Computed values

RPBE//rev-vdW-DF2 gives the elementary step CHCHCHCCCHO* + O* → CHCHCHCCCO* + OH* on Ru(10-11) (remark: not checked against measurements) an energy of reaction with all species adsorbed separately of 0.77 eV. ωB97M-V/SMD//B3LYP-D4 gives Si-Si bond cleavage in Si(SiH3)2(OH)-SiH3 (a cluster model of silicon) by HF2⁻ in aqueous solution (1 further explicit water, etchant at 1 mol/L, associative path) (remark: this method missed its lab check; in ωB97M-V/SMD it lies below a neighboring minimum, so is no barrier from that side; with so few waters the separated reactants lie too high, so the etchant seems too reactive) a ΔG(TS3, H transfer) vs. separated reactants at 25 °C of 59.9 kJ/mol. r²SCAN gives B at the Σ3 (112)[1-10] symmetric tilt grain boundary (coherent twin) in bcc Mo (interstitial, 1.37 solute atoms per nm²) a shortest B–Mo interatomic distance of 2.08 Å, a QTAIM (Bader) atomic charge of the B solute of -1.12 e and a solute-induced expansion normal to the boundary (relative to the clean boundary) of 0.08 Å. ωB97M-V//PBE0-D3(BJ) gives the gas-phase reaction Rh(MeCp)(cod) + H2 → RhH(cod) + MeCpH (cod: 1,5-cyclooctadiene) (remark: not checked against measurements) an enthalpy of reaction at 298 K of 207.2 kJ/mol, a ΔG_r at 298 K and 1 bar of 184 kJ/mol, a ΔG_r at 500 K and 1 bar of 167 kJ/mol and a ΔG_r at 700 K and 1 bar of 152 kJ/mol. r2SCAN+rVV10//rev-vdW-DF2 predicts that OH overlayer on CoAl(110) with both Al and Co exposed (in-plane cell area 0.91 nm²) (remark: not checked against measurements; lies above a mixture of thinner and denser layers in rev-vdW-DF2; the slab's lower magnetic state isn't used) has an average formation energy per adsorbate at a coverage of 6.6 nm⁻², relative to gas-phase H2O and H2 of -1.02 eV and an average formation energy per adsorbate at a coverage of 8.8 nm⁻², relative to gas-phase H2O and H2 of -1.01 eV. ωB97M-V//ωB97X-D3(BJ) gives the gas-phase dissociative electron attachment e⁻ + Mg(NH2)(NEt2) → Mg(NEt2)⁻ + NH2 (remark: not checked against measurements) a thermodynamic threshold energy at 0 K of 2.61 eV. ωB97M-V//r2SCAN+rVV10 with a CCSD(T) cluster correction predicts that the etch step (*O)3Si(OH) + FNO(g) → (*O)3SiF + OH(NO)(g) (FNO replacing OH) on hydroxylated α-cristobalite SiO2(101) surface with a single-silanol density of 4.9 OH/nm² (surface area of 1.63 nm² per cell) (remark: not checked against measurements) has a reactant adsorption energy before reaction (negative means binding) of -0.45 eV, a reaction energy ΔE = E(separated products) − E(separated reactants) of -0.49 eV, an energy change from the separated reactants to the products as adsorbed, desorption not included of -0.88 eV and a desorption energy of the gaseous reaction product of 0.39 eV. transition-state theory on optB88-vdW//r2SCAN+rVV10 gives MoO2Cl2 adsorbed on a full inhibitor layer of butanoic acid (bound by nPrCOOH + OH* → C4H7O2* + H2O; 4.5 per nm²) on amorphous Al2O3 surface with an OH density of 7.2 nm⁻² (A = 1.11 nm² per cell) (remark: not checked against measurements; one patch of a glass that a learned potential made; the slab has a lower form; with estimated vibrations) a log10 of the molecular desorption rate constant in s⁻¹ at 250 °C of 12.0 and a log10 of the molecular desorption rate constant in s⁻¹ at 400 °C of 13.0.